DFT results

Calculations on ScGaN2 in P2/m (-2.4% biaxial strain in the (100) plane) with DFT (PBEsol) yield a strain energy of 17.66 meV/atom and an average in-plane stress (tensile positive) of -11.87 GPa.
Calculations on WMoN<sub>2</sub> in No. 156 with PET-MAD-S 1.6 (machine-learned potential) yield an average volume per atom of 11.8 Å3/atom.
With HSE12s, we obtain for MgZrZn in No. 129 a density of states within about 0.2 eV of the Fermi energy of 0.516 states/eV per atom.
With DFT (PBEsol), we obtain for Na<sub>2</sub>Au<sub>2</sub>SnPbO<sub>4</sub> in No. 5 a transverse sound velocity v<sub>t</sub> of the polycrystalline aggregate of 1.340 km s⁻¹ and a Debye temperature from elastic constants of 177.1 K.
With DFT (LDA), we obtain for hcp Au in P63/mmc (-0.5% uniaxial strain along [11-20]) a density of states within about 0.2 eV of the Fermi energy of 0.283 states/eV per atom and an average band velocity magnitude at E<sub>F</sub> of 13.51 10⁵ m/s.
Calculations on AgNi<sub>2</sub>VS<sub>4</sub> in No. 111 with DFT (r2SCAN) yield a heat of formation of -0.65 eV per atom.
Calculations on HgAl<sub>4</sub>Sb<sub>4</sub>S in No. 160 with DFT (r2SCAN) yield a stiffness matrix element C13 of 30.17 GPa, a stiffness matrix element C33 of 108.6 GPa, a stiffness matrix element C44 of 25.60 GPa, a Poisson's ratio (Hill) of 0.274, a longitudinal sound velocity v<sub>l</sub> (polycrystalline) of 4.421 km s⁻¹ and a transverse sound velocity v<sub>t</sub> of the polycrystalline aggregate of 2.465 km s⁻¹.
Calculations on SrCu<sub>2</sub>O<sub>3</sub> in No. 59 (-1% [001] uniaxial strain) with DFT (r2SCAN) yield a density of states within about 0.4 eV of the Fermi energy of 0.297 states/eV per atom, a strain energy of 0.440 meV/atom and a uniaxial tensile stress (negative in compression) of -1.039 GPa.
Calculations on ZrVCr<sub>4</sub> in No. 216 with hybrid DFT (HSE06) yield a density of states within about 0.4 eV of the Fermi energy of 0.452 states/eV per atom, a Voigt–Reuss–Hill shear modulus of 63.62 GPa, a Hill Young's modulus E<sub>H</sub> of 174.9 GPa, a largest normal-mode wavenumber at the simulation cell's Brillouin-zone center of 408.5 cm⁻¹, a ΔH<sub>mix</sub> relative to ZrCr<sub>2</sub> (Fd-3m) and VCr<sub>2</sub> (Fd-3m) of 20.9 meV/atom and a Poisson's ratio (Hill) of 0.375.
Calculations on Sn<sub>2</sub>Si<sub>2</sub>Ge<sub>3</sub>C in No. 35 with MS2 yield a density of states within about 0.4 eV of the Fermi energy of 0.146 states/eV per atom.
Calculations on NaLiSeO<sub>4</sub> in No. 82 with SevenNet-0 (machine-learned potential) yield a lowest Γ-point phonon frequency excluding acoustic modes (imaginary reported as negative) of 117.1 cm⁻¹.
Calculations on 3R-MoSe<sub>2</sub> (+1.5% [11-20] uniaxial strain) with PET-OMAD-S+D3(BJ) (machine-learned potential) yield an average volume per atom of 18.7 Å3/atom.
Calculations on Sr<sub>2</sub>ZnO<sub>2</sub>I<sub>2</sub> in No. 12 with AM05 yield a directionally averaged hole effective mass (harmonic mean) of 0.970 mₑ.
Calculations on KNa2Au3As2 in R-3m with DFT (r2SCAN) yield a directionally averaged hole effective mass (harmonic mean) of 0.172 mₑ.
With DFT (r2SCAN), we obtain for Na in No. 229 (-0.75% biaxial strain parallel to (111)) (remark: doubtful: the k-mesh, or the interpolation on it, may be too coarse) a calculated density of 1.021 g/cm3, a largest Na–ligand distance in the first coordination shell of 3.683 Å and an ε<sub>⊥</sub> (normal to the (111) plane) of 0.648 %. Measurements on unstrained Na (Im-3m) find a density of 0.968 g/cm³ (near STP).
Calculations on B<sub>2</sub>NP in No. 156 with DFT (r2SCAN) (remark: without LO-TO splitting) yield a highest-frequency Γ mode without LO–TO splitting of 970 cm⁻¹.